| formula | space group | system | theory | remark | result | experiment |
|---|---|---|---|---|---|---|
| N₂SSr₂ | C2/c | - | r2SCAN meta-GGA | - | density of states within about 0.4 eV of the Fermi level 0.589 states/eV per atom | - |
| PdPt₂Ta | Pmmn | (001) in-plane biaxial strain of -1.6% | PBEsol+DMFT | - | largest lasting moment of a d shell in the paramagnet 0.000 μB; largest instantaneous moment of a d shell 0.790 μB; mass enhancement of the quasiparticles 1.010 | - |
| F₄H₂K₃Sc | C2/m | - | TM | - | computed smallest direct gap 4.011 eV | - |
| CdGa₂ | I4/mmm | - | BEEF-vdW | - | formation energy 0.04 eV/atom | - |
| Bi2YS4Cl | C2/m | at 0.5 GPa | PET-OMat-S (machine-learned potential) | - | volume 24.7 Å³/atom | - |
| ScAlO3 | P21/m | - | HSE06 hybrid DFT | - | computed smallest direct gap 7.004 eV; shear modulus (Hill average) 80.17 GPa; Young's modulus (Hill average) 206.3 GPa; Poisson's ratio (Hill average) 0.286; longitudinal speed of sound in a polycrystal 8.913 km/s; transverse speed of sound in a polycrystal 4.877 km/s | ScAlO3 (Pnma): longitudinal speed of sound 9.25 km/s (polycrystal, bulk density 4.15 g/cm3), transverse speed of sound 4.86 km/s (polycrystal, bulk density 4.15 g/cm3); ScAlO3 (perovskite, Pnma): shear modulus 140 GPa (isotropic aggregate value) |
| ordered Mg₀.₄Hg₀.₆Te | I4̄m2 | (001) in-plane biaxial strain of +0.8% | r2SCAN meta-GGA | - | computed smallest direct gap 0.653 eV | - |
| TlSbF6 | R-3 | - | DFT (PBEsol) | without LO-TO splitting | highest zone-center phonon frequency 599 cm-1 | - |
| S₃SeVW | P3m1 | at a pressure of 4 GPa | r2SCAN+D3(BJ) | - | lattice constant a 3.168 Å; lattice constant c 23.57 Å; density 6.645 g/cm³; mean distance to the nearest neighbour 2.384 Å; shortest distance from S to its first shell of neighbours 2.338 Å; longest distance from S to its first shell of neighbours 2.390 Å | - |
| Mg₃S₂Sn₂Te₃ | R3m | - | PET-OMat-S (machine-learned potential) | - | bulk modulus 47 GPa | - |
| CoSiSm | P4/nmm | - | DFT (PBEsol) | - | net magnetic moment 2.02 μB/atom | - |
| BePbN2 | I-42d | - | DFT (PBEsol) | - | elastic constant C33 208.1 GPa; elastic constant C44 110.2 GPa; Poisson's ratio (Hill average) 0.263; longitudinal speed of sound in a polycrystal 5.412 km/s; transverse speed of sound in a polycrystal 3.072 km/s; elastic Debye temperature 447.2 K | - |